Computed values

As measured, Na2O (Fm-3m) has a formation enthalpy of -99.4 kcal/mol (anti-fluorite, 298 K). PET-MAD (a learned potential that was trained on r2SCAN), at its own relaxed structure and not DFT's predicts that cubic Na2O [Fm-3m, No. 225] has an E_f of -1.36 eV/atom.
Experiment gives Co2Si (Pnma) a formation enthalpy of -27.6 kcal/mol (298 K, listed as formation energy). B3LYP gives Co2Si [Pnma] an E_f of -0.08 eV/atom.